DFT results

| Crystal | System | Theory | Remark | ΔEB(O 1s) with respect to the pristine-film O average [eV] |
|---|---|---|---|---|
| a-InGaZnO4 (low density, 5.24 g/cc) | O atom (neighbours In at 2.12 Å (which has 4 O), In at 2.15 Å (5 O), Zn at 2.15 Å (4 O); 2.22 Å from the defect) at an O vacancy (charge +2; the missing O was bonded to 1 In, 1 Ga and 1 Zn; nearest metals In at 1.8 Å, Zn at 2.1 Å, Ga at 2.5 Å, Zn at 2.8 Å and Zn at 3.1 Å) | HSE06 ΔSCF on r2SCAN geometries | not checked against measurements; a learned potential made the glass; includes a lasting rearrangement of the glass; without the cell's charged background, about 0.2 eV higher per unit of positive charge | 0.30 |